Computed values

HSE06 on r2SCAN+rVV10 geometries run on free-standing (010) slab of monoclinic (P21/c) HfO2 with 5 cation layers, zero adsorbate coverage (remark: not checked against measurements; it may have no barrier to the lower form; only metastable; the k-mesh can miss a band edge) finished: EA (bulk band edge, higher-vacuum-level surface) = 3.37 eV, electron affinity (EA) based on the bulk conduction band edge, on the side where the vacuum level is lower = 3.27 eV
one-shot HSE06 on r2SCAN+rVV10 orbitals and geometries run on free-standing (-111) slab of monoclinic (P21/c) ZrO2 with 5 cation layers, adsorbate: O as peroxide, atoms added per face per cell: 1, cell area: 44 Å² (remark: not checked against measurements; the k-mesh can miss a band edge) finished: electron affinity measured from the bulk E_C to the mean of the two surface vacuum levels = 2.79 eV
one-shot HSE06 on r2SCAN+rVV10 orbitals and geometries run on free-standing Hf0.5Zr0.5O2 slab (parent phase: polar orthorhombic Pca21, orientation: (010), cation layers: 3), polar axis along c, alternating Hf and Zr planes, clean surfaces (remark: not checked against measurements; it may have no barrier to the lower form; only metastable; the k-mesh can miss a band edge) finished: EA (bulk band edge, higher-vacuum-level surface) = 2.86 eV, electron affinity (EA) based on the bulk conduction band edge, on the side where the vacuum level is lower = 2.71 eV